r²SCAN+rVV10 predicts that amorphous germanium-selenium-sulfur (49 at.% Ge, 14 at.% Se and 37 at.% S) (remark: a learned potential made the glass) has an average Z*(Ge) of 2.15 e, an average Z*(S) of -2.14 e and an average Z*(Se) of -1.82 e. r²SCAN+rVV10 gives amorphous Sn22.1Ga6.5In4.3Zn3.3O63.8 (remark: a learned potential made the glass) a mass density ρm of 6.411 g/cm3, an E of 126.518 GPa, a mean cation coordination number of 5.537, a mean nearest-neighbour bond distance of 2.046 Å and a formation energy per atom (E_form) of -1.781 eV per atom. r²SCAN+rVV10 predicts that amorphous Si25.8Y9.1O65.2 (remark: a learned potential made the glass; this method failed its lab check; its conductivities tend to be low) has an Allen-Feldman thermal conductivity at 100 K of 0.395 W/m-K, an Allen-Feldman thermal conductivity at 150 K of 0.533 W/m-K, an Allen-Feldman thermal conductivity at 200 K of 0.628 W/m-K, an Allen-Feldman thermal conductivity at 250 K of 0.697 W/m-K, an Allen-Feldman thermal conductivity at 400 K of 0.820 W/m-K and an Allen-Feldman thermal conductivity at 500 K of 0.865 W/m-K. r²SCAN+rVV10 gives amorphous germanium-selenium-sulfur (37 at.% Ge, 13 at.% Se and 50 at.% S) (remark: a learned potential made the glass; this method failed its lab check; its conductivities tend to be low) an Allen-Feldman thermal conductivity at 600 K of 0.221 W/m-K. r²SCAN gives amorphous Al15.5Hf9.9Sr8.3Y6O60.3 (remark: a learned potential made the glass) a zero-frequency dielectric constant of 13.798. r²SCAN gives amorphous iron-boron-carbon (79 at.% Fe, 15 at.% B and 6 at.% C) (remark: a learned potential made the glass; this method failed its lab check) a lattice thermal conductivity at room temperature of 0.93 W/m-K. HSE gives Al-site C (CAl) in amorphous LaAlO3 (averaged over sites) (remark: this method missed its lab check; a learned potential made the glass; only 2 of 6 sites gave a value) a vertical CTL (0 → -1) vs. VBM of 5.75 eV and a vertical defect level below Ec, charge state 0 to -1 of -0.42 eV. r²SCAN+rVV10 predicts that amorphous Ta24.6Hf4.7O70.8 (remark: a learned potential made the glass) has a mass density ρm of 7.834 g/cm3, an E of 106.773 GPa, a mean cation coordination number of 5.785, a mean nearest-neighbour bond distance of 1.987 Å and a formation energy per atom (E_form) of -3.121 eV per atom.